Calculated properties

Crystal, System, Functional, Remark, Reaction barrier with respect to the adsorbed reactant [eV], Transition state energy with respect to the separated reactants [eV], Reverse barrier from the adsorbed products [eV], Overall barrier including desorption (largest rise from any state to a later one) [eV]
SnF4(001), "ligand transfer F* + SiCl4 → Cl* + SiFCl3, which hands Cl to a top Sn atom (originally bonded to 6 F), 1.65 nm² cell", rev-vdW-DF2//r²SCAN+rVV10, r2SCAN+rVV10 missed its lab check on barriers, 0.96, 0.72, 1.83, 0.96